DFT results

| Formula | Symmetry | Functional | DOS at EF [per eV per atom] |
|---|---|---|---|
| SrScGa4 | #191 | DFT (r2SCAN) | 0.28 |
| Zr6GaC4 | Cmcm | DFT (r2SCAN) | 0.31 |
| V3GaCN | P-3m1 | DFT (r2SCAN) | 0.51 |
| Ti3TaN4 | Pm-3m | DFT (r2SCAN) | 0.42 |